Calculated properties

r²SCAN gives the In-Zr pair (In_Hf–Zr_Hf) in monoclinic HfO2 (net charge -1 e) (remark: such values missed their lab check) an initial-state O 1s core-level shift (CLS, binding-energy scale) from pristine bulk for one atom in the shell 3.0 Å from the defect center, higher in value of the shell's 2 site classes of -0.20 eV, an O 1s initial-state CLS (binding-energy scale, perfect-crystal reference) of one atom at a distance of 3.3 Å from the defect centre of -0.42 eV, an O 1s initial-state CLS (binding-energy scale, perfect-crystal reference) of one atom at a distance of 3.7 Å from the defect centre of -0.26 eV, an O 1s initial-state CLS (binding-energy scale, perfect-crystal reference) of one atom at a distance of 3.8 Å from the defect centre of -0.17 eV, an oxygen 1s initial-state core-level shift (CLS) in binding energy with respect to the pristine crystal, for the one atom with the lower value among 2 inequivalent types 4.1 Å from the center of the defect of -0.26 eV and an initial-state O 1s core-level shift (CLS, binding-energy scale) from pristine bulk for one atom in the shell 4.1 Å from the defect center, higher in value of the shell's 2 site classes of -0.18 eV.

r²SCAN molecular dynamics gives the recoil ejection of O from the surface of bare amorphous Al2O3 (11.21 eV O recoil perpendicular to and away from the surface, outermost site, 2 O–Al surface bonds, cell area 1.11 nm², 0 K, one run) (remark: a learned potential made the glass) a peak magnitude of the restoring force acting on the O recoil of 6.04 eV/Å, an upward displacement of the O atom at maximum force of 0.98 Å, a polar emission angle as the O comes clear of the surface of 43 deg, an E∥ of O as it clears the surface of 0.56 eV, a slab kinetic energy as the O atom clears the surface of 0.68 eV and a greatest atomic displacement in the substrate at the instant the recoiling O escapes of 0.85 Å.

r²SCAN predicts that a Zn atom (neighbours O at 1.94, 2.04 and 2.06 Å; H at 1.62 Å; nearest metal In at 3.02 Å; 1.62 Å from the defect) at an O vacancy holding one H (charge -1; as H on metal; the missing O was bonded to 1 In, 1 Ga and 2 Zn; nearest metals Ga at 2.0 Å, Zn at 2.1 Å, Zn at 2.1 Å, In at 2.5 Å and Ga at 3.3 Å) in amorphous phase of In-Ga-Zn-O with 3:1:2 cation stoichiometry (remark: such values missed their lab check; a learned potential made the glass; it may ionize in a larger cell; metals trap two of the electrons, and in HSE06 such forms are almost never as stable as charge +1) has an electric quadrupole interaction constant C_Q(⁶⁷Zn) of 25.1 MHz and an asymmetry parameter of the nuclear quadrupole interaction of 0.60.

DD-r²SCAN gives the S-C pair (S_C–C_i) in 4H-SiC (space group P63mc, No. 186) (minimum-energy configuration at every charge state) (remark: not checked against measurements) a relaxation volume of the defect with charge +1, electron chemical potential at the VBM of 21.0 Å³, a relaxation volume (charge state +1, electron reservoir at the CBM) of 21.5 Å³, a strain derivative of the defect formation energy, dE_f/dε, for biaxial tension in the (001) plane, q = +1, EF at the VBM of -757 meV/%, a lowest slope of formation energy vs. tensile strain among defect orientations, uniaxial stress along [100], charge +1, Fermi level at the valence band maximum of -406 meV/% and a maximum strain derivative of the defect formation energy over orientations, uniaxial tension along [100], charge state +1, Fermi level at the VBM of -140 meV/%.

HSE06-D3(BJ)//r²SCAN+rVV10 predicts that the reaction Li* + F* + Hacnac(g) → Li vacancy + Li(acnac)(g) + HF(g) (acnac = 4-iminopent-2-en-2-olate) at a top Li atom (originally bonded to 5 F) on LiF(100) slab (simulation cell with a 1.18 nm² cross-section parallel to the surface) (remark: r2SCAN+rVV10 missed its lab check on which materials etch) has an overall reaction energy per atom removed of 3.87 eV.

PBEsol gives Pt randomly substituted for Ni in NiSi2 (space group Fm-3m, No. 225) (2.9 defects per 100 lattice sites, i.e. 9% of the Ni sublattice) a typical nearest-neighbor distance d(Pt–Pt) of 3.90 Å, a typical shortest Pt–Ni distance for each Pt atom of 3.82 Å, a typical shortest Pt–Si distance for each Pt atom of 2.45 Å, a typical nearest-neighbor distance d(Ni–Ni) of 3.79 Å, a typical shortest Ni–Si distance for each Ni atom of 2.32 Å and a typical nearest-neighbor distance d(Si–Si) of 2.64 Å.

PBE0-D3(BJ)//ωB97X-D3(BJ) predicts that the gas-phase dissociation LaH(OEt)2 → La(OEt)2 + H (remark: not checked against measurements) has a bond dissociation energy at 0 K of 2.64 eV.

r²SCAN ΔSCF predicts that the Ge-H pair (Ge_Y–H_i) in cubic Y2O3 (space group Ia-3, No. 206) (charge +2, on the Y site with 6 O at 2.25 to 2.33 Å, atom: O with 1 H at 0.99 Å, 3 Y at 2.28 to 2.33 Å and 1 O at 2.61 Å, 1.0 Å from the defect) (remark: such values missed their lab check) has an O 1s binding energy shift with respect to the pristine bulk of 2.60 eV, an O 1s BE shift due to initial-state effects, relative to the perfect lattice of 1.86 eV and a final-state relaxation contribution to the O 1s BE shift from the perfect-lattice value of 0.74 eV.